Computed values

1. Sr2Rh3PdSb4 [P-4m2]: r2SCAN width of hyperbolic range 0.00 eV, mean interband ε2 from 800 to 2500 nm 33
2. Ba8Pd3Cu [R-3m]: r2SCAN+rVV10 volume 44.5 Å³ per atom
3. ScSbO4 [C2/c]: HSE06 calculated least direct gap 4.43 eV, calculated band gap with spin-orbit coupling 4.35 eV, calculated least direct gap with spin-orbit coupling 4.43 eV
4. KCuPuCl6 [P-1]: r2SCAN+U+rVV10 electrons per atom (filled shells, K 3p) 6.0, band centre from the Fermi level (filled shells, K 3p) -12.88 eV, electrons per atom (filled shells, Cu 3d) 9.7, band centre from the Fermi level (filled shells, Cu 3d) -2.38 eV, electrons per atom (filled shells, Pu 6d) 2.1, electrons per atom (filled shells, Pu 5f) 5.0
5. Ti2Co2RhIrSi2 [P-4m2], 193Ir Mössbauer spectrum: r2SCAN isomer shift against Ir metal (Ir) 0.76 mm/s
6. Li2CaOsO6 [P2_1/c]: r2SCAN electron density of states mass 0.71 m_e, effective density of conduction states at 300 K 1.5e+19 per cm³, distance to the next conduction band 0.23 eV, hole mass 5.3 m_e, hole density of states mass 11 m_e, effective density of valence states at 300 K 9.5e+20 per cm³
7. La2Ir4AuSb3 [P-4m2]: r2SCAN reflectance (450 nm) 48 %, reflectance (550 nm) 47 %, reflectance (633 nm) 46 %, reflectance (650 nm) 46 %
8. CaZn2As2 [P-3m1]: r2SCAN+SOC valence split off energy 0.29 eV, valence spin splitting 0.00 meV, valence spin splitting coefficient α 0.00 eV Å, conduction spin splitting 0.00 meV, conduction spin splitting coefficient α 0.00 eV Å
9. InCrSbF6 [P1]: r2SCAN+U+rVV10 elastic constant (C45) 6.5 GPa, elastic constant (C46) -0.3 GPa, elastic constant (C56) -0.9 GPa
10. Y2FeAl8 [P4/mmm]: r2SCAN electrons per atom (filled shells, Y 4d) 2.7, band centre from the Fermi level (filled shells, Y 4d) -2.48 eV, electrons per atom (filled shells, Fe 3d) 7.0, band centre from the Fermi level (filled shells, Fe 3d) -2.01 eV, electrons per atom (filled shells, Al 3p) 2.1, band centre from the Fermi level (filled shells, Al 3p) -3.24 eV
11. Sr3Ni2As4 [C2/m]: r2SCAN nearest neighbours (Ni–As) 2.25 Å, nearest neighbours (Sr–Ni) 3.14 Å, nearest neighbours (Sr–As) 3.16 Å
12. NdMn6Sn6 [Immm]: r2SCAN net moment without 4f moments 2.24 μB per formula unit, magnetisation without 4f moments 0.10 T, spin polarisation at Fermi level percent without 4f moments -8
13. Mg4Ag3 [R-3]: r2SCAN colour CIELAB (L*) 92, colour CIELAB (a*) -3, colour CIELAB (b*) -1, colour CIELAB (C*) 4
14. Sr6AsN2I3 [C2/m]: r2SCAN+rVV10 shifted to the HSE06 gap refractive index at long wavelengths 2.28, electronic permittivity 5.19, refractive index at 589 nm 2.46, birefringence at long wavelengths 0.028, birefringence at 589 nm 0.017, onset of direct absorption at 1 per μm 2.69 eV
15. Ni3RhCu [P21/m]: r2SCAN magnetisation 0.61 T, spin polarisation at Fermi level -64 %
16. NbW2 [P-3m1]: r2SCAN mean Bader charge (Nb) 0.68 e, mean Bader charge (W) -0.34 e
17. RbK2Al3F12 [R-3m]: r2SCAN shifted to the HSE06 gap onset of direct absorption at 1 per μm 8.97 eV, calculated onset above band gap 0.04 eV, onset of direct absorption at 10 per μm 10.46 eV, direct absorption at 589 nm 0.00 per μm, efficiency of an ideal solar cell 0.5 μm thick by direct absorption 0.0 %
18. La3RhPd2InSn2 [Amm2]: r2SCAN states at the Fermi level per eV per atom of its element (La 5d) 0.75, states at the Fermi level per eV per atom of its element (La 4f) 0.10, states at the Fermi level per eV per atom of its element (Rh 4d) 0.57, states at the Fermi level per eV per atom of its element (Pd 4d) 0.14, states at the Fermi level per eV per atom of its element (In 5s) 0.023, states at the Fermi level per eV per atom of its element (In 5p) 0.78
19. PdAg2Au3 [P21/m]: r2SCAN states at the Fermi level 0.28 per eV per atom
20. Ti5MoPd4 [P4/mmm]: r2SCAN field gradient Vzz (Mo) 7.76 ×10²¹ V/m², field gradient's asymmetry (Mo) 0.07, quadrupole coupling size (Mo) 4.13 MHz, highest NQR line (Mo) 1.24 MHz
21. SrTeO4 [Pbcn]: r2SCAN elastic constant (C11) 107 GPa, elastic constant (C12) 59.3 GPa, elastic constant (C13) 53.8 GPa, elastic constant (C22) 154 GPa, elastic constant (C23) 58.7 GPa, elastic constant (C33) 156 GPa
22. Sc3Au2Ga4 [C2/m]: r2SCAN bulk modulus 101 GPa
23. ScIr6Si4 [P-6m2]: r2SCAN nearest neighbours (Ir–Si) 2.35 Å, nearest neighbours (Sc–Si) 3.00 Å
24. Sr3MgSiN4 [Pnna]: r2SCAN shifted to the HSE06 gap refractive index at 589 nm (along a) 2.31, refractive index at 589 nm (along b) 2.33, refractive index at 589 nm (along c) 2.30
25. CsCePdCl6 [C2]: r2SCAN+U electron effective mass 8.20 electron masses
26. Zr3Ta [Pmmn]: r2SCAN calculated band gap with spin-orbit coupling 0.00 eV
27. BaPtAu3 [P6_3/mmc]: r2SCAN mean Bader charge (Ba) 1.42 e, mean Bader charge (Pt) -0.23 e, mean Bader charge (Au) -0.40 e
28. Ti6FeAl2 [P-62m]: r2SCAN mean Bader basin volume (Ti) 13.0 Å³, mean Bader basin volume (Fe) 20.8 Å³, mean Bader basin volume (Al) 23.2 Å³
29. Ba2SiSe2S2 [P2_1/m]: r2SCAN+rVV10 elastic constant (C11) 60.3 GPa, elastic constant (C12) 17.3 GPa, elastic constant (C13) 26.1 GPa, elastic constant (C22) 71.7 GPa, elastic constant (C23) 19.9 GPa, elastic constant (C33) 60.8 GPa
30. C4H2Cl2O3 [P-1]: r2SCAN+rVV10 hole mass (at 3° from a) 2.2 m_e, hole mass (at 7° from b) 9.2 m_e, hole mass (at 7° from the normal to the ab plane) 19 m_e
31. Ba3PaPu2O9 [C2/m]: r2SCAN+U volume 17.4 Å³ per atom
32. InF [Pbcm]: r2SCAN+rVV10 electron effective mass 0.32 electron masses